First-principles data

At the r²SCAN level, HfPd8 in I4/mmm shows an average Bader charge of Hf of 1.90 e and an average Bader charge of Pd of -0.24 e.
At the r²SCAN level, HfTa2NbC4 in P2/m shows a N(EF) with SOC of 0.30 per eV per atom and an atomisation energy per atom including spin-orbit effects of 8.03 eV per atom.
At the r²SCAN level, MnPtCuZn in F-43m shows an unscreened intraband plasma energy of 5.16 eV, an energy of the lowest-lying plasmon of 13.68 eV, a plasmonic FOM (−Re ε/Im ε) at 633 nm of 0.22, an opaque-surface solar absorptance α_sol of 35 %, a visible light transmittance of a 10 nm film of 26 % and an absorptive part ε2 of the interband dielectric function averaged from 800 to 2500 nm of 44.
At the r²SCAN level, BaCaAu in Pbca shows a resistivity–mean free path product along the worst axis of 54.5 ×10⁻¹⁶ Ω m².